Computed values

| formula | symmetry | theory | result |
|---|---|---|---|
| YNbAl | P4/nmm | r²SCAN | 4d-projected electron count per Y site in the occupied bands 1.9; Y 4d-band center vs. E_F (occupied states) -1.43 eV; 4d-projected electron count per Nb site in the occupied bands 4.3; Nb 4d-band center vs. E_F (occupied states) -1.45 eV; 3p-projected electron count per Al site in the occupied bands 2.4; Al 3p-band center vs. E_F (occupied states) -1.65 eV |
| Ca8Au2In | C2/m | r²SCAN | 5d-projected electron count per Au site in the occupied bands 9.8; Au 5d-band center vs. E_F (occupied states) -4.90 eV; 5s-projected electron count per In site in the occupied bands 1.7; In 5s-band center vs. E_F (occupied states) -5.07 eV; 5p-projected electron count per In site in the occupied bands 3.8; In 5p-band center vs. E_F (occupied states) -1.16 eV |
| LuRhO₃ | Pnma | r²SCAN | 5d-projected electron count per Lu site in the occupied bands 1.2; centre of gravity of the occupied Lu 5d states with respect to the top of the valence band -4.62 eV; 4f-projected electron count per Lu site in the occupied bands 14; centre of gravity of the occupied Lu 4f states with respect to the top of the valence band -3.24 eV; 4d-projected electron count per Rh site in the occupied bands 7.3; centre of gravity of the occupied Rh 4d states with respect to the top of the valence band -2.64 eV |
| Tl2NiO4 | Ima2 | r2SCAN+U | 2p-projected electron count per O site in the occupied bands 5.0; centre of gravity of the occupied O 2p states with respect to the top of the valence band -2.42 eV |
| C₁₇H₁₉ClO | P-1 | r2SCAN+rVV10 | 2p-projected electron count per C site in the occupied bands 2.9; centre of gravity of the occupied C 2p states with respect to the top of the valence band -4.25 eV; 1s-projected electron count per H site in the occupied bands 0.7; centre of gravity of the occupied H 1s states with respect to the top of the valence band -5.13 eV; 2p-projected electron count per O site in the occupied bands 4.8; centre of gravity of the occupied O 2p states with respect to the top of the valence band -3.63 eV |
| ScPd₆Pb | P4/mmm | r²SCAN | 3d-projected electron count per Sc site in the occupied bands 1.7; Sc 3d-band center vs. E_F (occupied states) -2.57 eV; 4d-projected electron count per Pd site in the occupied bands 9.4; Pd 4d-band center vs. E_F (occupied states) -2.65 eV; 6s-projected electron count per Pb site in the occupied bands 1.6; Pb 6s-band center vs. E_F (occupied states) -8.71 eV |
| NaLa(SO₄)₂·H₂O | P3₁21 | r²SCAN | 3p-projected electron count per S site in the occupied bands 1.2; centre of gravity of the occupied S 3p states with respect to the top of the valence band -5.83 eV; 2p-projected electron count per O site in the occupied bands 4.9; centre of gravity of the occupied O 2p states with respect to the top of the valence band -2.60 eV |
| Pt₂CuAu | C2/m | r²SCAN | 5d-projected electron count per Pt site in the occupied bands 9.0; Pt 5d-band center vs. E_F (occupied states) -3.14 eV; 3d-projected electron count per Cu site in the occupied bands 9.8; Cu 3d-band center vs. E_F (occupied states) -2.19 eV; 5d-projected electron count per Au site in the occupied bands 9.7; Au 5d-band center vs. E_F (occupied states) -4.43 eV |
| Ti₃VS₈ | R-3m | r2SCAN+rVV10 | 3d-projected electron count per Ti site in the occupied bands 2.6; 3d-projected electron count per V site in the occupied bands 3.6; V 3d-band center vs. E_F (occupied states) -2.75 eV; 3p-projected electron count per S site in the occupied bands 4.5; S 3p-band center vs. E_F (occupied states) -3.03 eV |
| Hf₄MnCo₃ | Pmmm | r²SCAN | 5d-projected electron count per Hf site in the occupied bands 3.2; Hf 5d-band center vs. E_F (occupied states) -2.38 eV; 3d-projected electron count per Mn site in the occupied bands 6.0; Mn 3d-band center vs. E_F (occupied states) -1.11 eV; 3d-projected electron count per Co site in the occupied bands 7.8; Co 3d-band center vs. E_F (occupied states) -2.32 eV |
| Rb₄CdNp₃O₁₂ | Im-3m | r2SCAN+U | 4p-projected electron count per Rb site in the occupied bands 5.9; centre of gravity of the occupied Rb 4p states with respect to the top of the valence band -8.77 eV; 4d-projected electron count per Cd site in the occupied bands 9.9; centre of gravity of the occupied Cd 4d states with respect to the top of the valence band -6.87 eV; 6d-projected electron count per Np site in the occupied bands 1.7; centre of gravity of the occupied Np 6d states with respect to the top of the valence band -3.00 eV |
| Ba₆AgBi₂I₃ | C2/m | r2SCAN+rVV10 | 5p-projected electron count per Ba site in the occupied bands 6.0; Ba 5p-band center vs. E_F (occupied states) -14.76 eV; 4d-projected electron count per Ag site in the occupied bands 9.9; Ag 4d-band center vs. E_F (occupied states) -5.09 eV; 6s-projected electron count per Bi site in the occupied bands 1.8; Bi 6s-band center vs. E_F (occupied states) -10.31 eV |
| BiMgFeO₅ | P2₁/c | r2SCAN+U | 2p-projected electron count per O site in the occupied bands 5.1; centre of gravity of the occupied O 2p states with respect to the top of the valence band -2.45 eV |
| Cu3PSe4 | Pmn21 | r²SCAN | 3d-projected electron count per Cu site in the occupied bands 9.8; centre of gravity of the occupied Cu 3d states with respect to the top of the valence band -2.33 eV; 3p-projected electron count per P site in the occupied bands 3.0; 4p-projected electron count per Se site in the occupied bands 4.6; centre of gravity of the occupied Se 4p states with respect to the top of the valence band -4.17 eV |
| Sr₂Zn₃AlGe₄ | P-4m2 | r²SCAN | 3d-projected electron count per Zn site in the occupied bands 10; Zn 3d-band center vs. E_F (occupied states) -7.92 eV; 3p-projected electron count per Al site in the occupied bands 2.1; Al 3p-band center vs. E_F (occupied states) -4.93 eV; 4s-projected electron count per Ge site in the occupied bands 1.6; Ge 4s-band center vs. E_F (occupied states) -8.75 eV |
| TlNpBr₄ | C2/c | r2SCAN+rVV10 | 4p-projected electron count per Br site in the occupied bands 5.3; centre of gravity of the occupied Br 4p states with respect to the top of the valence band -3.06 eV |
| Sc₇SnS₅ | Cmcm | r²SCAN | 3p-projected electron count per S site in the occupied bands 4.8; S 3p-band center vs. E_F (occupied states) -5.56 eV |
| TiRhCu | Pnma | r²SCAN | 3d-projected electron count per Ti site in the occupied bands 2.8; Ti 3d-band center vs. E_F (occupied states) -2.48 eV; 4d-projected electron count per Rh site in the occupied bands 8.4; Rh 4d-band center vs. E_F (occupied states) -3.19 eV; 3d-projected electron count per Cu site in the occupied bands 9.7; Cu 3d-band center vs. E_F (occupied states) -3.25 eV |
| Y4CBi2 | I4/mmm | r2SCAN+rVV10 | 4d-projected electron count per Y site in the occupied bands 2.0; 2p-projected electron count per C site in the occupied bands 3.3; C 2p-band center vs. E_F (occupied states) -2.79 eV; 6s-projected electron count per Bi site in the occupied bands 1.6; Bi 6s-band center vs. E_F (occupied states) -11.65 eV; 6p-projected electron count per Bi site in the occupied bands 3.8 |
| C7H14CuN4S2 | P21 | r2SCAN+rVV10 | 1s-projected electron count per H site in the occupied bands 0.6; centre of gravity of the occupied H 1s states with respect to the top of the valence band -5.55 eV; 3p-projected electron count per S site in the occupied bands 4.3; centre of gravity of the occupied S 3p states with respect to the top of the valence band -2.10 eV |
| Li₂SnP₂O₇ | P-1 | r²SCAN | 2p-projected electron count per O site in the occupied bands 5.1; centre of gravity of the occupied O 2p states with respect to the top of the valence band -3.62 eV |
| Mg₃TiAu₄ | Pmmm | r²SCAN | 3d-projected electron count per Ti site in the occupied bands 2.9; Ti 3d-band center vs. E_F (occupied states) -1.80 eV; 5d-projected electron count per Au site in the occupied bands 9.8; Au 5d-band center vs. E_F (occupied states) -5.12 eV |
| C₁₅H₁₀Br₂N₂O₂ | P-1 | r2SCAN+rVV10 | 2p-projected electron count per C site in the occupied bands 2.6; centre of gravity of the occupied C 2p states with respect to the top of the valence band -5.86 eV; 1s-projected electron count per H site in the occupied bands 0.6; centre of gravity of the occupied H 1s states with respect to the top of the valence band -5.97 eV; 2p-projected electron count per O site in the occupied bands 4.3; centre of gravity of the occupied O 2p states with respect to the top of the valence band -5.66 eV |
| Ag₂CuF₅ | Pbam | r2SCAN+U | 4d-projected electron count per Ag site in the occupied bands 9.6; Ag 4d-band center vs. E_F (occupied states) -1.55 eV; 3d-projected electron count per Cu site in the occupied bands 9.1; Cu 3d-band center vs. E_F (occupied states) -3.47 eV; 2p-projected electron count per F site in the occupied bands 5.7; F 2p-band center vs. E_F (occupied states) -3.59 eV |
| Ba₃PdCu | P2₁/m | r²SCAN | 5p-projected electron count per Ba site in the occupied bands 6.0; Ba 5p-band center vs. E_F (occupied states) -14.37 eV; 4d-projected electron count per Pd site in the occupied bands 9.7; Pd 4d-band center vs. E_F (occupied states) -2.74 eV; 3d-projected electron count per Cu site in the occupied bands 9.9; Cu 3d-band center vs. E_F (occupied states) -2.86 eV |
| Ba₂Ag₃AuBi₄ | P-4m2 | r2SCAN+rVV10 | 5p-projected electron count per Ba site in the occupied bands 6.0; Ba 5p-band center vs. E_F (occupied states) -14.01 eV; 4d-projected electron count per Ag site in the occupied bands 9.8; Ag 4d-band center vs. E_F (occupied states) -4.98 eV; 5d-projected electron count per Au site in the occupied bands 9.8; Au 5d-band center vs. E_F (occupied states) -4.36 eV |
| MoRu6Al5 | Cmmm | r²SCAN | 4d-projected electron count per Mo site in the occupied bands 4.8; Mo 4d-band center vs. E_F (occupied states) -3.64 eV; 4d-projected electron count per Ru site in the occupied bands 7.5; Ru 4d-band center vs. E_F (occupied states) -2.33 eV; 3p-projected electron count per Al site in the occupied bands 2.0; Al 3p-band center vs. E_F (occupied states) -3.67 eV |
| Sc6Ni2Sb | Immm | r²SCAN | 5p-projected electron count per Sb site in the occupied bands 4.0; Sb 5p-band center vs. E_F (occupied states) -3.71 eV |
| VRhSi | Pnma | r²SCAN | 3d-projected electron count per V site in the occupied bands 3.9; V 3d-band center vs. E_F (occupied states) -1.59 eV; 4d-projected electron count per Rh site in the occupied bands 8.4; Rh 4d-band center vs. E_F (occupied states) -3.38 eV; 3p-projected electron count per Si site in the occupied bands 2.9; Si 3p-band center vs. E_F (occupied states) -3.89 eV |
| CoAlPaO₆ | P312 | r2SCAN+U | 5f-projected electron count per Pa site in the occupied bands 1.4; centre of gravity of the occupied Pa 5f states with respect to the top of the valence band -1.98 eV; 2p-projected electron count per O site in the occupied bands 4.8; centre of gravity of the occupied O 2p states with respect to the top of the valence band -2.54 eV |
| ScZrRuZn | F-43m | r²SCAN | 3d-projected electron count per Sc site in the occupied bands 1.9; Sc 3d-band center vs. E_F (occupied states) -2.06 eV; 4d-projected electron count per Zr site in the occupied bands 3.2; Zr 4d-band center vs. E_F (occupied states) -2.18 eV; 4d-projected electron count per Ru site in the occupied bands 7.5; Ru 4d-band center vs. E_F (occupied states) -2.35 eV |
| Ca₃Hf₃TaN₈ | R-3m | r²SCAN | 5d-projected electron count per Hf site in the occupied bands 2.0; Hf 5d-band center vs. E_F (occupied states) -2.79 eV; 5d-projected electron count per Ta site in the occupied bands 2.7; Ta 5d-band center vs. E_F (occupied states) -3.32 eV; 2p-projected electron count per N site in the occupied bands 4.3; N 2p-band center vs. E_F (occupied states) -2.12 eV |